Within CHGNet 0.3.0 (machine-learned potential), WC-type molybdenum monophosphide (-1.5% (0001) biaxial strain) is found to have a lowest optical phonon at the zone centre (negative if imaginary) of 253.1 cm⁻¹. Within PBE, monoclinic ScAl3N4 (space group Pm) is found to have a computed smallest direct gap of 3.680 eV. Within LDA, trigonal Al2InN3 (space group P-3m1) is found to have a density of 6.140 g/cm³, a mean distance to the nearest neighbour of 2.098 Å, a lattice constant a of 2.981 Å, a lattice constant c of 14.81 Å and a mean distance from the Al site to its 6 nearest neighbours of 2.063 Å. Within PBE+D3(BJ), monoclinic WMoS2Se2 (space group Pm) (remark: without LO-TO splitting) is found to have a top optical phonon of 426 cm-1. monoclinic PdCo2Ni (space group P21/m) was studied in PBE, where its net moment equals 1.09 μB/atom. trigonal Hf2ZrO6 (space group P-3m1) was studied in r²SCAN+rVV10 (remark: doubtful: it includes the strain energy of another functional's geometry), where its energy of formation equals -3.88 eV/atom. tetragonal BiCuSeO (space group P4/nmm) was studied in LDA, where its volume equals 16.7 Å³/atom. tetragonal HfZr2TiO8 (space group P-42m) was studied in r2SCAN, where its computed smallest direct gap equals 3.828 eV. Within HSE06@PBE, rhombohedral Tl3AsS3 (space group R3m) is found to have a computed band gap of 1.28 eV. Within LDA, cubic Mg3ZnO4 (space group Pm-3m) (shear strain of +2.4% between the [001] and [110] directions) is found to have a computed band gap of 2.08 eV. orthorhombic CuCrSiO4 (space group Pnma) was studied in PBE+U, where its energy of formation equals -2.20 eV/atom. orthorhombic MoZrS4 (space group Cmmm) was studied in r2SCAN, where its density of states within about 0.2 eV of the Fermi level equals 0.765 states/eV per atom.